First-principles data

We ran HSE12s on BeMgCd$_2$Te$_4$ (space group P$\bar{4}$2m) (remark: doubtful: it includes the strain energy of another functional's geometry) and found that its energy of mixing from BeCd3Te4 and BeMg3Te4 in the P-43m structure is -0.527 meV/atom.